Simulation summary

According to r2SCAN+rVV10, beta-tellurium monoiodide (evaluated at temperature T = 600 K) has a wavenumber below which modes carry 50% of the heat in a polycrystal with 100 nm grains of 34 1/cm and a wavenumber below which modes carry 90% of the heat in a polycrystal with 100 nm grains of 127 1/cm.